Simulation summary

Within PBE+D3(BJ), a sheet of Y2BNBr2 (space group Cm) (1 layer) is found to have an avg. NN distance r_NN of 2.192 Å, a thickness between the outermost atoms of 6.755 Å, an a-axis length of 3.762 Å and a lattice constant b of 6.955 Å. A (100) surface slab of TiGeSb (about 7 Å thick) was studied in GGA-PBE, where its workfunction equals 4.2 eV.